Calculated properties

Si(100)-(2×1), with one H on each dimer atom versus methylated amorphous SiO2 (a model of SiOCH), with 2.8 Si-CH3 and 1.4 OH per nm², initial uptake of bis(ethylcyclopentadienyl)ruthenium after the inhibitor butylphosphonic acid (100 Pa; a layer with a one-molecule gap in each cell wherever it stays, which leaves SiOCH with none), 10 Pa precursor partial pressure by transition-state theory on optB88-vdW//r2SCAN+rVV10 (no better than guessing on published processes) (remark: r2SCAN+rVV10 missed its lab check on sticking probabilities; first steps on ideal surfaces, not a film's selectivity; one patch of a glass that a learned potential made; the slab may have a lower form; this approach missed its lab check on selectivity; uptake on SiOCH may be too high) → log10 uptake rate ratio (H-terminated Si/SiOCH) at 250 °C -21.6, log10 uptake rate ratio (H-terminated Si/SiOCH) at 350 °C -19.3